Calculated properties

With r²SCAN, we obtain for As3Ca2GaPt7 (space group I-4m2, No. 119) an average QTAIM atomic volume of Ca of 12.9 Å³, an average QTAIM atomic volume of Pt of 20.6 Å³, an average QTAIM atomic volume of Ga of 11.0 Å³ and an average QTAIM atomic volume of As of 17.5 Å³.